Calculated properties

(101)-oriented α-cristobalite SiO2 with 4.9 single surface silanol groups per square nanometer, etch step (*O)2SnF2 + HF(g) → (*O)SnF3···*OH (HF adding across the Sn-O back bond; once the site has reacted with 1 HF; Sn in place of the reacting Si atom; the site also has a dative bond to *OH), lateral cell size: 1.63 nm² by RPBE//r²SCAN+rVV10 (remark: r2SCAN+rVV10 missed its lab check on barriers) -> energy barrier from the adsorbed reactants to the transition state 0.29 eV, ΔE‡ measured from the separated reactants 0.08 eV, energy barrier for the reverse reaction 0.46 eV
dimer-reconstructed Si(100)-(2×1) surface with each dimer atom capped by one H, etch step (*Si)2(*SiH)SiH + HF(g) → (*Si)(*SiH)SiHF + *SiH (HF breaking the Si-Si back bond), in-plane supercell area: 1.18 nm2 by RPBE//r²SCAN+rVV10 (remark: r2SCAN+rVV10 missed its lab check on barriers) -> intrinsic activation energy (relative to the adsorbed reactant) 1.71 eV, energy of the TS referenced to the separated reactants 1.75 eV, energy barrier for the back reaction 1.82 eV, overall energy barrier (largest energy rise from any state to any later state) 1.75 eV